Computed values

optB88-vdW//rev-vdW-DF2 predicts that CH2CH2OH adsorbed on Rh(111) precovered with 1.3 hfac per nm² (1.57 nm² cell, hfac: hexafluoroacetylacetonate) (remark: the same calculation in rev-vdW-DF2 missed its lab check on clean surfaces; the clean surface's cell may differ in width) has a change in adsorption energy from the clean surface (positive if weaker) of -0.42 eV.

r²SCAN+rVV10//rev-vdW-DF2 gives Mo(CH2CHCH2)Cp(CO)2 adsorbed on Mo(110) precovered with 9.1 O per nm² (slab cell with a surface area of 1.75 nm²) (remark: the same calculation in rev-vdW-DF2 missed its lab check on clean surfaces; it may split as it lands) a change in adsorption energy from the clean surface (positive if weaker) of 1.81 eV.